transition-state theory on HSE06-D3(BJ)//r2SCAN+rVV10 run on amorphous HfO2 with 6.7 OH per nm², tris(methylcyclopentadienyl)yttrium adsorbed on a full inhibitor layer of (dimethylamino)trimethylsilane (bound by SiMe3(NMe2) + H* → SiC3H9* + C2H7N; 2.5 per nm²), 1.19 nm² cell (remark: not checked against measurements; one patch of a glass that a learned potential made; with estimated vibrations) finished: activation energy for molecular desorption from the Arrhenius equation at 250 °C = 0.90 eV, 150 °C rate constant for desorption as the intact molecule, as log10(k/s⁻¹) = 7.5, 250 °C rate constant for desorption as the intact molecule, as log10(k/s⁻¹) = 9.6, 350 °C rate constant for desorption as the intact molecule, as log10(k/s⁻¹) = 10.9